DFT results

At the r2SCAN meta-GGA level, Li8GeO6 [P6_3cm, No. 185] shows a distance to the next valence band of 0.00 eV. According to r2SCAN+rVV10, Na2Cu(C5O5)2·6H2O [P-1, No. 2] has a bulk modulus of 31 GPa. According to r2SCAN meta-GGA, Rb2Mg(SeO3)2 [R-3m] has a quadrupole coupling size (Mg) of 0.847 MHz, a highest NQR line (Mg) of 0.254 MHz, a field gradient Vzz (Se) of -34.5 ×10²¹ V/m², a field gradient's asymmetry (Se) of 0.00, a field gradient Vzz (O) of 13.6 ×10²¹ V/m² and a field gradient's asymmetry (O) of 0.03. According to r2SCAN meta-GGA, ScPtZn2 [Fm-3m, No. 225] (remark: metallic, and in good metals electrons carry most of the heat) has a bulk over shear modulus of 3.12, a longitudinal sound speed of 4.46 km/s, a transverse sound speed of 2.11 km/s, a mean sound speed of 2.38 km/s, a Debye temperature of 286 K and a minimum lattice thermal conductivity of 0.79 W/(m K).